formula; case; functional; remark; E_segr vs the same defect in bulk RhAl (<0 = bound) [eV]
diffusion of the pair of substitutional W and a vacancy on Rh sites along the Σ3 (112)[1-10] symmetric tilt grain boundary in CsCl-type RhAl; -; RPBE; not checked against measurements; -0.65
diffusion of the interstitial O along the coincidence interface of RhAl(110) with O-terminated α-quartz SiO2(0001); matched at 10:6 surface cells, rotated by 0°, SiO2 strained by 0.9% and -1.1%; RPBE; "the same calculation in r2SCAN missed its lab check; an idealized interface; metastable, as the host can rebuild around the defect; some host atoms leave their sites in the lowest form"; -2.32